First-principles data

Task: estimate the transition-state theory on HSE06-D3(BJ)//r2SCAN+rVV10 result for GeH4 adsorbed on non-crystalline SiO2 with 4.1 surface OH groups per square nanometer (surface cell area 1.45 nm²) (remark: not checked against measurements; one patch of a glass that a learned potential made; the reference surface relaxed to a lower form; the slab has a lower form).
Answer: Arrhenius activation energy of molecular desorption (250 °C) 0.30 eV, log10 of the rate constant of molecular desorption in s⁻¹ (150 °C) 10.7, log10 of the rate constant of molecular desorption in s⁻¹ (250 °C) 11.4, log10 of the rate constant of molecular desorption in s⁻¹ (350 °C) 11.8 and log10 of the rate constant of molecular desorption in s⁻¹ (450 °C) 12.1

Q: What does transition-state theory on ωB97M-V//r2SCAN+rVV10 give for MoOCl4 adsorbed on Mo native oxide, modeled as a-MoO3 with 4.1 OH/nm² (surface cell area 1.46 nm²) (remark: not checked against measurements; one patch of a glass that a learned potential made)?
A: The Arrhenius activation energy of molecular desorption (250 °C) is 0.76 eV, the log10 of the rate constant of molecular desorption in s⁻¹ (150 °C) is 7.9, the log10 of the rate constant of molecular desorption in s⁻¹ (250 °C) is 9.7, the log10 of the rate constant of molecular desorption in s⁻¹ (350 °C) is 10.9 and the log10 of the rate constant of molecular desorption in s⁻¹ (450 °C) is 11.7.